At the MEAM (force field) level, B2 PdAl (space group Pm-3m) (-0.5% biaxial strain in the (110) plane) shows a lowest optical-branch frequency at the BZ center (negative for an imaginary mode) of 254.8 cm-1. At the PBEsol level, rock-salt titanium carbide ([001] axis strained by +2%, remaining dimensions unchanged) shows a lowest optical-branch frequency at the BZ center (negative for an imaginary mode) of 490.1 cm-1. According to SevenNet-l3i5 (machine-learned potential), sodium bismuth sulfide (NaBiS2) (space group #166) has a lowest optical-branch frequency at the BZ center (negative for an imaginary mode) of 75.78 cm-1. According to LDA, Zr4CoIr3Sb4 (space group #215) has a lowest optical-branch frequency at the BZ center (negative for an imaginary mode) of 102.3 cm-1.